Simulation summary

1. baddeleyite-type HfO₂, nickel atom occupying a hafnium lattice site, charge +2, spin 1, about C1 symmetry, nucleus: Hf with 7 O at 2.02 to 2.33 Å, 2.33 Å from the atom with the most spin: PBEsol on HSE06 geometries (remark: hardly checked against measurements for such a metal; a lower, rearranged state exists; the isotropic part lacks core polarization) isotropic hyperfine coupling constant of ¹⁷⁷Hf -10.7 MHz, b(¹⁷⁷Hf) in A∥ = a + 2b 0.42 MHz